First-principles data

Task: estimate the HISS result for V_O near the interfaces of SiO₂ on the two polar faces of 4H-SiC (0.4 Å into the amorphous SiO2 from interface 2, the C face, (000-1), of 4H-SiC against SiO2, total charge 0, reaction: Si-C + H2 → Si-H + H-C) (remark: one path at one site in one model; not checked against measurements).
Answer: energy of the initial state relative to the neutral site alone and H2 in the gas 0.65 eV, energy of the transition state relative to the neutral site alone and H2 in the gas 1.61 eV and energy of the final state relative to the neutral site alone and H2 in the gas -1.35 eV

Q: What does HISS give for a regular As-As bond near the interface of Al2O3 on As-terminated In0.5Ga0.5As(001) (1.2 Å into the In0.5Ga0.5As from interface 2, the lower As-terminated (001) face of In0.5Ga0.5As against Al2O3, total charge 0, reaction: As-As + H2 → As-H + H-As) (remark: one path at one site in one model; not checked against measurements)?
A: The energy of the initial state relative to the neutral site alone and H2 in the gas is 0.11 eV and the energy of the final state relative to the neutral site alone and H2 in the gas is -0.11 eV.

Task: estimate the RPBE result for oxygen vacancy near the a-Al₂O₃/a-InGa₃Zn₂O₈ interface (0.7 Å into the amorphous Al2O3 from interface 1, total charge 0, reaction: the O vacancy + H2 → 2 H on its cations) (remark: one path at one site in one model; the reactants have a lower arrangement; not checked against measurements).
Answer: energy of the initial state relative to the neutral site alone and H2 in the gas 1.40 eV

Task: estimate the r2SCAN+rVV10 result for a regular Hf-O bond near the interface of amorphous HfO2 on amorphous InGaZn4O7 (0.9 Å into the amorphous HfO2 from interface 1, total charge 0, reaction: Hf-O + H2 → Hf-H + H-O) (remark: one path at one site in one model; the reactants have a lower arrangement; not checked against measurements).
Answer: energy of the initial state relative to the neutral site alone and H2 in the gas 0.93 eV

Q: What does RPBE give for oxygen vacancy near the a-HfO₂/a-Al₂O₃ interface (0.1 Å into the amorphous Al2O3 from interface 1, total charge 0, reaction: the O vacancy + H2 → 2 H on its cations) (remark: one path at one site in one model; not checked against measurements)?
A: The energy of the initial state relative to the neutral site alone and H2 in the gas is 0.20 eV and the energy of the final state relative to the neutral site alone and H2 in the gas is -0.67 eV.

Task: estimate the r2SCAN+rVV10 result for oxygen vacancy near the a-HfO₂/a-In₂O₃ interface (1.0 Å into the amorphous HfO2 from interface 1, total charge 0, reaction: the O vacancy + H2 → 2 H on its cations) (remark: one path at one site in one model; an end point may not be fully relaxed; may include a change elsewhere in the stack; not checked against measurements).
Answer: energy of the initial state relative to the neutral site alone and H2 in the gas 0.92 eV

Q: What does RPBE give for oxygen vacancy near the a-HfO₂/a-InGa₃Zn₂O₈ interface (2.5 Å into the amorphous InGa3Zn2O8 from interface 1, total charge 0, reaction: the O vacancy + H2 → 2 H on its cations) (remark: one path at one site in one model; not checked against measurements)?
A: The energy of the initial state relative to the neutral site alone and H2 in the gas is 0.89 eV, the energy of the transition state relative to the neutral site alone and H2 in the gas is 2.43 eV and the energy of the final state relative to the neutral site alone and H2 in the gas is 1.23 eV.

Q: What does HSE06 give for an O vacancy near the interface of Hf₀.₅Zr₀.₅O₂/SiO₂ on the Si(001) substrate (0.1 Å into the amorphous SiO2 from interface 2, the first interface of SiO2 with Hf0.5Zr0.5O2, total charge 0, reaction: the O vacancy + H2 → 2 H on its cations) (remark: one path at one site in one model; not checked against measurements)?
A: The energy of the initial state relative to the neutral site alone and H2 in the gas is 0.69 eV, the energy of the transition state relative to the neutral site alone and H2 in the gas is 1.10 eV and the energy of the final state relative to the neutral site alone and H2 in the gas is -1.47 eV.

Task: estimate the r²SCAN result for an O vacancy near the interface of HfO2 on Si(001) (0.3 Å into the amorphous HfO2 from interface 1, the upper (001) face of Si against HfO2, total charge 0, reaction: among the atoms of the O vacancy + H2, a step that breaks Si-H, Si-H and O-Hf and forms Si-H and Si-H) (remark: one path at one site in one model; not checked against measurements).
Answer: energy of the initial state relative to the neutral site alone and H2 in the gas -0.08 eV and energy of the final state relative to the neutral site alone and H2 in the gas 0.22 eV

Task: estimate the r2SCAN+rVV10 result for a regular Si-O bond near the interface of amorphous SiO2 on amorphous InGaZnO4 (model 2) (2.1 Å into the amorphous SiO2 from interface 1, total charge 0, reaction: Si-O + H2 → Si-H + H-O) (remark: one path at one site in one model; may include a change elsewhere in the stack; the reactants have a lower arrangement; not checked against measurements).
Answer: energy of the initial state relative to the neutral site alone and H2 in the gas 0.04 eV

Task: estimate the RPBE result for an O vacancy near the interface of nitrided SiO2 on Si(001) (1.2 Å into the amorphous SiO2 from interface 1, total charge 0, reaction: Si-Si + H2 → Si-H + H-Si) (remark: one path at one site in one model; not checked against measurements).
Answer: energy of the initial state relative to the neutral site alone and H2 in the gas 0.23 eV, energy of the transition state relative to the neutral site alone and H2 in the gas 2.74 eV and energy of the final state relative to the neutral site alone and H2 in the gas 0.84 eV

Task: estimate the HSE06 result for an O vacancy in the interfacial region of orthorhombic Hf₀.₅Zr₀.₅O₂(100) on amorphous SiO₂ (0.3 Å into the orthorhombic Hf0.5Zr0.5O2 from interface 1, total charge 0, reaction: the O vacancy + H2 → 2 H on its cations) (remark: one path at one site in one model; the bonds that change differ from those named; the reactants have a lower arrangement; not checked against measurements).
Answer: energy of the initial state relative to the neutral site alone and H2 in the gas 0.56 eV

Task: estimate the r²SCAN result for a regular Si-N bond near the interface of Si3N4 on Si(001) (0.5 Å into the Si from interface 1, total charge 0, reaction: Si-N + H2 → Si-H + H-N) (remark: one path at one site in one model; not checked against measurements).
Answer: energy of the initial state relative to the neutral site alone and H2 in the gas 0.19 eV, energy of the transition state relative to the neutral site alone and H2 in the gas 1.67 eV and energy of the final state relative to the neutral site alone and H2 in the gas 0.16 eV

Q: What does HSE06 give for regular indium-oxygen bond near the interface of amorphous Al₂O₃ on amorphous In₃GaZn₂O₈ (3.3 Å into the amorphous In3GaZn2O8 from interface 2, total charge 0, reaction: In-O + H2 → In-H + H-O) (remark: one path at one site in one model; the bonds that change differ from those named; an end point may not be fully relaxed; not checked against measurements)?
A: The energy of the initial state relative to the neutral site alone and H2 in the gas is 0.60 eV.

Q: What does RPBE give for oxygen vacancy near the a-Al₂O₃/a-InGaZnO₄ interface (1.4 Å into the amorphous Al2O3 from interface 2, total charge 0, reaction: the O vacancy + H2 → 2 H on its cations) (remark: one path at one site in one model; not checked against measurements)?
A: The energy of the initial state relative to the neutral site alone and H2 in the gas is 0.66 eV, the energy of the transition state relative to the neutral site alone and H2 in the gas is 2.06 eV and the energy of the final state relative to the neutral site alone and H2 in the gas is 0.33 eV.

Q: What does r2SCAN+rVV10 give for oxygen vacancy near the a-HfO₂/a-In₃GaZn₂O₈ interface (0.5 Å into the amorphous In3GaZn2O8 from interface 1, total charge 0, reaction: the O vacancy + H2 → 2 H on its cations) (remark: one path at one site in one model; not checked against measurements)?
A: The energy of the initial state relative to the neutral site alone and H2 in the gas is 0.20 eV, the energy of the transition state relative to the neutral site alone and H2 in the gas is 1.21 eV and the energy of the final state relative to the neutral site alone and H2 in the gas is 0.27 eV.

Q: What does RPBE give for a regular B-N bond near the interface of h-BN on monolayer MoS2 (1.8 Å into the h-BN from interface 1, total charge 0, reaction: among the atoms of B-N + H2, a step that breaks H-H and forms B-H and N-H) (remark: one path at one site in one model; an end point may not be fully relaxed; may include a change elsewhere in the stack; not checked against measurements)?
A: The energy of the initial state relative to the neutral site alone and H2 in the gas is 1.37 eV and the energy of the final state relative to the neutral site alone and H2 in the gas is 2.51 eV.

Q: What does r²SCAN give for an O vacancy near the interface of amorphous HfO2 on amorphous SiO2 (0.8 Å into the amorphous SiO2 from interface 1, total charge 0, reaction: the O vacancy + H2 → 2 H on its cations) (remark: one path at one site in one model; the bonds that change differ from those named; may include a change elsewhere in the stack; not checked against measurements)?
A: The energy of the initial state relative to the neutral site alone and H2 in the gas is 0.02 eV, the energy of the transition state relative to the neutral site alone and H2 in the gas is 2.72 eV and the energy of the final state relative to the neutral site alone and H2 in the gas is 0.84 eV.

Task: estimate the r²SCAN result for missing O atom near the interface of an Al₂O₃ film on Si(001) (0.2 Å into the amorphous Al2O3 from interface 1, the upper (001) face of Si against Al2O3, total charge 0, reaction: among the atoms of the O vacancy + H2, a step that breaks Si-Si, Al-O, O-Al, O-Al and H-H and forms Si-H, Si-H, Si-H and Al-H) (remark: one path at one site in one model; not checked against measurements).
Answer: energy of the initial state relative to the neutral site alone and H2 in the gas 0.24 eV and energy of the final state relative to the neutral site alone and H2 in the gas 0.78 eV

Q: What does RPBE give for oxygen vacancy near the a-Al₂O₃/a-InGaZn₄O₇ interface (1.4 Å into the amorphous InGaZn4O7 from interface 2, total charge 0, reaction: the O vacancy + H2 → 2 H on its cations) (remark: one path at one site in one model; the reactants have a lower arrangement; not checked against measurements)?
A: The energy of the initial state relative to the neutral site alone and H2 in the gas is 1.41 eV.

Task: estimate the r²SCAN result for an O vacancy near the interface of amorphous HfO2 on amorphous InGaZnO4 (1.5 Å into the amorphous HfO2 from interface 2, total charge 0, reaction: the O vacancy + H2 → 2 H on its cations) (remark: one path at one site in one model; the reactants have a lower arrangement; not checked against measurements).
Answer: energy of the initial state relative to the neutral site alone and H2 in the gas 0.72 eV

Task: estimate the RPBE result for an O vacancy near the interface of SiO₂ on polar GaN surfaces (0.7 Å into the amorphous SiO2 from interface 1, the Ga face, (0001), of GaN against SiO2, total charge 0, reaction: the O vacancy + H2 → 2 H on its cations) (remark: one path at one site in one model; not checked against measurements).
Answer: energy of the initial state relative to the neutral site alone and H2 in the gas 0.29 eV, energy of the transition state relative to the neutral site alone and H2 in the gas 0.62 eV and energy of the final state relative to the neutral site alone and H2 in the gas -0.83 eV

Q: What does RPBE give for oxygen vacancy near the a-La₂O₃/a-SiO₂ interface (0.5 Å into the amorphous La2O3 from interface 1, total charge 0, reaction: the O vacancy + H2 → 2 H on its cations) (remark: one path at one site in one model; not checked against measurements)?
A: The energy of the initial state relative to the neutral site alone and H2 in the gas is 0.82 eV, the energy of the transition state relative to the neutral site alone and H2 in the gas is 0.95 eV and the energy of the final state relative to the neutral site alone and H2 in the gas is 0.07 eV.

Q: What does r2SCAN+rVV10 give for a regular Al–O bond near the a-Al₂O₃/bixbyite In₂O₃(001) interface (2.0 Å into the amorphous Al2O3 from interface 2, total charge 0, reaction: Al-O + H2 → Al-H + H-O) (remark: one path at one site in one model; may include a change elsewhere in the stack; an end point may not be fully relaxed; the path dips below its start; not checked against measurements)?
A: The energy of the initial state relative to the neutral site alone and H2 in the gas is 2.02 eV.

Q: What does HSE06 give for a regular Al-O bond near the interface of Al2O3 on Ge(001) (0.9 Å into the amorphous Al2O3 from interface 1, the upper (001) face of Ge against Al2O3, total charge 0, reaction: Al-O + H2 → Al-H + H-O) (remark: one path at one site in one model; not checked against measurements)?
A: The energy of the initial state relative to the neutral site alone and H2 in the gas is 0.14 eV, the energy of the transition state relative to the neutral site alone and H2 in the gas is 2.34 eV and the energy of the final state relative to the neutral site alone and H2 in the gas is 2.27 eV.

Q: What does HISS give for an O vacancy near the interface of SiO₂ on Si₀.₇₅Ge₀.₂₅(001) strained to Si (5.7 Å into the amorphous SiO2 from interface 1, total charge 0, reaction: Si-Si + H2 → Si-H + H-Si) (remark: one path at one site in one model; not checked against measurements)?
A: The energy of the initial state relative to the neutral site alone and H2 in the gas is 0.57 eV, the energy of the transition state relative to the neutral site alone and H2 in the gas is 2.37 eV and the energy of the final state relative to the neutral site alone and H2 in the gas is -1.62 eV.

Task: estimate the HSE06 result for intact Si–Si bond close to the Si₄O₅N₂/Si(001) interface (0.1 Å into the amorphous Si4O5N2 from interface 2, total charge 0, reaction: Si-Si + H2 → Si-H + H-Si) (remark: one path at one site in one model; not checked against measurements).
Answer: energy of the initial state relative to the neutral site alone and H2 in the gas 0.29 eV and energy of the final state relative to the neutral site alone and H2 in the gas 1.35 eV

Task: estimate the RPBE result for oxygen vacancy near the a-ZrO₂/a-SiO₂ interface (5.4 Å into the amorphous SiO2 from interface 1, total charge 0, reaction: Si-Si + H2 → Si-H + H-Si) (remark: one path at one site in one model; may include a change elsewhere in the stack; not checked against measurements).
Answer: energy of the initial state relative to the neutral site alone and H2 in the gas 0.83 eV, energy of the transition state relative to the neutral site alone and H2 in the gas 3.06 eV and energy of the final state relative to the neutral site alone and H2 in the gas 1.16 eV

Q: What does HSE06 give for oxygen vacancy near the a-Al₂O₃/a-SiO₂ interface (1.2 Å into the amorphous Al2O3 from interface 1, total charge 0, reaction: the O vacancy + H2 → 2 H on its cations) (remark: one path at one site in one model; not checked against measurements)?
A: The energy of the initial state relative to the neutral site alone and H2 in the gas is 1.28 eV, the energy of the transition state relative to the neutral site alone and H2 in the gas is 1.60 eV and the energy of the final state relative to the neutral site alone and H2 in the gas is -1.08 eV.

Task: estimate the r²SCAN result for an O vacancy near the interface of HfO₂/SiO₂ on the Si(001) substrate (0.3 Å into the Si from interface 1, the upper (001) face of Si against SiO2, total charge 0, reaction: Si-Si + H2 → Si-H + H-Si) (remark: one path at one site in one model; not checked against measurements).
Answer: energy of the initial state relative to the neutral site alone and H2 in the gas -0.26 eV, energy of the transition state relative to the neutral site alone and H2 in the gas 2.10 eV and energy of the final state relative to the neutral site alone and H2 in the gas 0.63 eV